Calculated properties

Compound  Case  Functional  Remark  Result
C interstitial in a stack of monoclinic ZrO2(010) between two TiN(001) electrodes with 5.5 more O per nm²  1.3 Å from the electrode's outer plane at interface 1, 9.2×10¹³ per cm²  HSE  one site in one model  Bader electrons gained by the electrode from the defect 1.66; Q_Bader(C) 2.03 e
Ti substituting for Al in amorphous Al2O3 sandwiched between Mo(110) electrodes  2.6 Å from the electrode's outer plane at interface 1, at a site bonded to 4 O, 8.9×10¹³ per cm²  HSE  one site in one model  Bader electrons gained by the electrode from the defect 0.34; Q_Bader(Ti) 2.12 e
interstitial N in a stack of orthorhombic Hf0.5Zr0.5O2 between TiN(111) electrodes with 5.6 more O per nm²  1.5 Å from the electrode's outer plane at interface 1, 6.3×10¹³ per cm²  LAK  one site in one model; the defect moves or rebonds away from this site  Bader electrons gained by the electrode from the defect -0.41; Q_Bader(N) -1.90 e
H interstitial in a stack of monoclinic HfO2(010) between two TiN(001) electrodes with 3.7 more O per nm²  2.2 Å from the electrode's outer plane at interface 1, 9.4×10¹³ per cm²  LAK  one site in one model  Bader electrons gained by the electrode from the defect 0.49; Q_Bader(H) 0.60 e
Ti_Hf substitution in the Ti3AlC(001)/amorphous HfO2/Ti3AlC(001) sandwich  2.2 Å from the electrode's outer plane at interface 1, at a site bonded to 1 Al + 5 O, 7.2×10¹³ per cm²  HSE  one site in one model; includes a false magnetism of the electrode  Bader electrons gained by the electrode from the defect -0.22; Q_Bader(Ti) 1.77 e
N at O's lattice site in an m-HfO2(001) stack between TaN(001) electrodes  2.1 Å from the electrode's outer plane at interface 1, at a site bonded to 2 Hf + 1 Ta, 7.5×10¹³ per cm²  r²SCAN  one site in one model  Bader electrons gained by the electrode from the defect 0.38; shortest bond length of the N atom, to Ta 1.98 Å; Q_Bader(N) -1.75 e
interstitial O in a metal/insulator/metal stack of amorphous HfO2 between W(110) electrodes, with 6.2 more O per nm²  1.4 Å from the electrode's outer plane at interface 2, 8.8×10¹³ per cm²  LAK  one site in one model  Bader electrons gained by the electrode from the defect -1.06; Q_Bader(O) -1.32 e
interstitial hydrogen in a stack of amorphous Al2O3 sandwiched between W(110) electrodes  8.7 Å from the electrode's outer plane at interface 1, in the amorphous Al2O3, 8.8×10¹³ per cm²  LAK  one site in one model; another charge is nearly as low; unstable Bader basins  Bader electrons gained by the electrode from the defect -0.47; Q_Bader(H) -0.82 e